Formula	System	Theory	Remark	Energy of mixing from MgCl2 and MgBr2 as such sheets [meV/atom]
Mg3Br5Cl	2D sheet	hybrid DFT (HSE06)	doubtful: it includes the strain energy of another functional's geometry	2.502
ordered MgBr1.5Cl0.5	2D sheet	SevenNet-0 (machine-learned potential)	-	11.54